Calculated properties

compound  symmetry  system  experimental value  method  remark  surface energy [J/m2]
VPtSi  F-43m  (110) surface, 8.2 Å film  -  GGA-PBEsol  -  1.94
orthorhombic Fe₃Co(100)  Pmma  5.9 Å thick film  -  LDA  doubtful: it includes the strain energy of another functional's geometry  3.31
Nb3Te4  P63/m  (0001) surface, 5.5 Å film  -  GGA-PBE  -  0.69
tetragonal NbP(110)  I4₁md  4.7 Å thick film  -  GGA-PBE  doubtful: it includes the strain energy of another functional's geometry  1.94
Ti2SeS  Imm2  (100) surface, 4.9 Å film  -  PET-MAD-S 1.6 (machine-learned potential)  -  1.31
cubic CdO(110)  F-43m  5.5 Å thick film  CdO (Fm-3m): mean surface energy 0.5 J/m² (rough surface enthalpy from heat of dissolution of powder, heat of solution calorimetry)  optB88-vdW  -  0.95
AlAs(110)  -  8.0 Å thick film  -  r²SCAN  -  0.85
CsCl-type TiRu(110)  -  6.5 Å thick film  -  MACE-MPA-0 (machine-learned potential)  -  2.44
orthorhombic Ta₂WMo₂(010)  Fmmm  4.6 Å thick film  -  EAM (force field)  -  2.18
CdZnO2  R3m  (11-20) surface, 5.0 Å film  -  LDA  -  0.99
rhombohedral ScInO₃(10-11)  R-3  13.2 Å thick film  -  r²SCAN  -  1.80
trigonal Nb₂CN(11-20)  P3m1  4.9 Å thick film  -  GGA-PBEsol  -  1.60